formula, space group, case, functional, remark, highest optical phonon frequency at Γ [1/cm]
ordered Mg₀.₈Zn₀.₂O, #87, (100)-plane biaxial strain: +1.5%, PBEsol, without LO-TO splitting, 522